The band of the antisymmetric C-H stretch of CH3 bonded to Si (10 modes per cell) at the reacting site after the step O-H* + SiMe3(NMe2) → O-SiMe3* + HNMe2 on trimethylsilylated α-cristobalite SiO<sub>2</sub>(101) (2.4 OSiMe3/nm², 2.4 OH/nm²) (1.6 nm² cell) was studied in GGA-PBEsol (remark: not checked against measurements; one of several forms of this termination; the product may have lower forms), where its I<sub>IR</sub> per cell (E ⊥ surface) equals 6.5 km/mol.